First-principles data

| Compound | System | Method | Isotropic ¹⁴N hyperfine coupling a [MHz] | Axial ¹⁴N hyperfine coupling b (A∥ = a + 2b) [MHz] | Net spin on the atom (in its Voronoi cell) [electrons] |
|---|---|---|---|---|---|
| gallium nitride | interstitial cobalt, charge +2, spin 3/2, about C3v symmetry, nucleus: N with 4 Ga at 2.00 to 2.09 Å and 1 Co at 2.04 Å, 2.04 Å from the atom with the most spin, mean of 3 alike | DD-PBE0 on HSE06 geometries | 6.48 | 0.98 | 0.086 |